DFT results

We ran PBEsol on ordered GaMo0.5W0.5O4F [P-4m2] (uniaxial strain ∥ [100]: +0.8%) and found that its lowest optical phonon frequency at Γ (imaginary shown as negative) is -59.31 cm^-1.
We ran PET-MAD-S 1.6 (machine-learned potential) on CuInMg [P4/nmm] and found that its volume is 19 Å^3/atom.
When Al3Pt2 [P-3m1] is calculated with MACE-MPA-0 (machine-learned potential), the lowest optical phonon frequency at Γ (imaginary shown as negative) is 99.02 cm^-1.
When Ca2I2Te [R-3m] is calculated with r2SCAN+rVV10, the CBM effective mass is 0.67 m_e.
When CdI2-type tin(IV) selenide (biaxially strained by +1.5% in the (0001) plane) is calculated with r2SCAN+D3(BJ), the strain along the (0001) plane normal is -1.429 %.
We ran HSE06 on PdS2Sn [R-3m] and found that its lowest optical phonon frequency at Γ (imaginary shown as negative) is 96.71 cm^-1.
When MnTe [P63mc] (on the lattice of CdTe) is calculated with r2SCAN, the magnetic moment is 2.5 μB per atom.
When CoSe2Zr6 [P-62m] is calculated with AM05, the volume is 19 Å^3/atom.